crystal	space group	system	theory	remark	result
CaYIrZn	C2	-	HSE	-	volume 23.3 Å³ per atom
Au7Ag6	R-3m	Cd substituting for Ag (16-fold site), 1 in 24	GGA-PBEsol	-	density of states within about 0.4 eV of the Fermi level 0.262 states/eV per atom
NaMoTl2F6	#225	Sn_Tl center, 1 in every 8 substituted	r²SCAN	doubtful: the moment doesn't fit the electron count, so bands are partly filled on this k-mesh	net spin moment of the cell 12.1 μB; largest spin moment on one atom 2.562 μB
(11-20)-oriented ZnGa4As4S surface	#160	7.9 Å slab	optB86b-vdW	-	computed smallest direct gap 1.305 eV
Ti4AuAsN2	#187	Ge_As center, 1 in every 4 substituted	r²SCAN	-	density of states within about 0.4 eV of the Fermi level 0.519 states/eV per atom
URuAl	#189	neutral Al_i center, simulation box of 27 atoms	TASK	-	density of states within about 0.4 eV of the Fermi level 1.065 states/eV per atom; spin polarisation near the Fermi level 43.75 %; net spin moment of the cell 17.13 μB; largest spin moment on one atom 2.356 μB
Hf4GaAlN2	#187	neutral V_Al center, simulation box of 32 atoms	r²SCAN	-	density of states within about 0.4 eV of the Fermi level 0.383 states/eV per atom
layered perovskite Sr2RuO4	I4/mmm	-	vdW-DF-cx	-	density of states within about 0.2 eV of the Fermi level 0.506 states/eV per atom
ZrNi2Si3	C2/m	Zn substituting for Si (5-fold site), 1 in 24	r²SCAN	-	density of states within about 0.4 eV of the Fermi level 0.384 states/eV per atom
ScHfZr6	#187	Ta_Zr center (site 1 of 2), 1 in every 18 substituted	r²SCAN	-	density of states within about 0.4 eV of the Fermi level 0.863 states/eV per atom
AgIBr2	C2/m	-	LDA	-	computed band gap 0.21 eV
Zr5Ga3O	P63/mcm	Sn substituting for Zr (17-fold site), 1 in 20	SOGGA	-	density of states within about 0.4 eV of the Fermi level 0.603 states/eV per atom
hexagonal molybdenum ditelluride	-	Li_Mo center, 1 in every 8 substituted	LAK	doubtful: the moment doesn't fit the electron count, so bands are partly filled on this k-mesh	net spin moment of the cell 3.624 μB; largest spin moment on one atom 0.887 μB
HfNi4Al3	#166	Cd_Al center (8-fold site), 1 in every 12 substituted	r²SCAN	-	substitution energy 1.55 eV
CdHg3Se3Te	#160	neutral Te_Cd center, simulation box of 32 atoms	HSE	-	largest spin moment on one atom 0.000 μB
TaNb2Ru5	Pbam	(100) surface, 5.4 Å film	HSE	doubtful: it includes the strain energy of another functional's geometry	surface energy 3.14 J/m²
(110)-oriented CrMn2Al surface	#123	4.0 Å slab	r²SCAN	doubtful	density of states within about 0.2 eV of the Fermi level 0.564 states/eV per atom; spin polarisation near the Fermi level -13.29 %; largest spin moment on one atom 3.239 μB
(10-10)-oriented LaRhIn surface	#189	6.5 Å slab	HSE	-	density of states within about 0.2 eV of the Fermi level 0.555 states/eV per atom
(010)-oriented Y6BSe3S2 surface	#12	17.6 Å slab	rev-vdW-DF2	-	density of states within about 0.2 eV of the Fermi level 0.444 states/eV per atom
As2OS2	#1	two-dimensional structure, 2-layer stack	HSE06+D3	-	electron effective mass 1.35 electron masses
Cs3TaO4	#121	-	GGA-PBEsol	-	electron effective mass 0.47 electron masses
(001)-oriented TiCo surface	#63	4.0 Å slab	r²SCAN	-	surface energy 2.27 J/m²
(110)-oriented Nb8Ge surface	#69	8.3 Å slab	r²SCAN	-	work function 3.82 eV
LaCuGa	#157	neutral V_Ga center, simulation box of 27 atoms	HSE	-	density of states within about 0.4 eV of the Fermi level 0.545 states/eV per atom